| Compound | Space group | Case | Theory | Remark | Result |
|---|---|---|---|---|---|
| YSc5N6 | C2/m | Zr on Sc's site, site 4h at 0 0.17 0.5 | DD-RSH-CAM | further charges may be stable | transition level ε(+1/0) measured from the VBM 0.97 eV; transition level ε(+1/0) measured down from the CBM 0.00 eV |
| monoclinic Li$_2$HPO$_3$·H$_2$O | P2$_1$/c, monoclinic | Ca at the Li position ($\mathrm{Ca_{Li}}$), site 4e at 0.19 0.68 0.61 | r2SCAN+rVV10 with HSE06 band edges | - | transition level ε(+1/-1) measured from the VBM 5.51 eV; transition level ε(+1/-1) measured down from the CBM 2.40 eV |
| magnesium monoxide | - | complex of a vacant O site and a vacant O site ($\mathrm{Va_{O}}$–$\mathrm{Va_{O}}$) | DFT (r2SCAN) | - | transition level ε(+4/+3) measured from the VBM 0.84 eV; transition level ε(+3/+2) measured from the VBM 1.60 eV; transition level ε(+2/+1) measured from the VBM 2.32 eV; transition level ε(+1/0) measured from the VBM 3.34 eV |
| rutile GeO2 | P42/mnm | N on O's site next to N on O's site | hybrid DFT (HSE06) | the host may rearrange around N_O–N_O(+4) | transition level ε(+4/+3) measured from the VBM 0.71 eV; transition level ε(+4/+3) measured down from the CBM 3.03 eV |
| tetragonal Ba$_2$HfTiO$_6$ | P4mm, tetragonal | N at the O position ($\mathrm{N_{O}}$), site 1b at 0.5 0.5 0.96 | r2SCAN with HSE06 band edges | further charges may be stable | transition level ε(+3/+2) measured from the VBM 1.19 eV; transition level ε(+3/+2) measured down from the CBM 2.87 eV; transition level ε(+2/0) measured from the VBM 1.52 eV; transition level ε(+2/0) measured down from the CBM 2.53 eV; transition level ε(0/-1) measured from the VBM 1.61 eV; transition level ε(0/-1) measured down from the CBM 2.45 eV |
| BaPtCl6 | C2/c | interstitial Ba | hybrid DFT (HSE06) | further charges may be stable | transition level ε(+2/+1) measured from the VBM 1.97 eV; transition level ε(+2/+1) measured down from the CBM 1.13 eV |
| monoclinic Ca$_2$BiF | P2$_1$/c, monoclinic | vacant F site ($\mathrm{Va_{F}}$) | r2SCAN+rVV10 with HSE06 band edges | - | transition level ε(+1/0) measured from the VBM 0.51 eV; transition level ε(+1/0) measured down from the CBM 1.05 eV |
| H-type La2Si2O7 | P-1 | N on O's site, site 2i at 0.3 0.9 0.98 | r2SCAN with HSE06 band edges | - | transition level ε(+3/+2) measured from the VBM 1.19 eV; transition level ε(+3/+2) measured down from the CBM 5.65 eV; transition level ε(0/-1) measured from the VBM 2.18 eV; transition level ε(0/-1) measured down from the CBM 4.66 eV |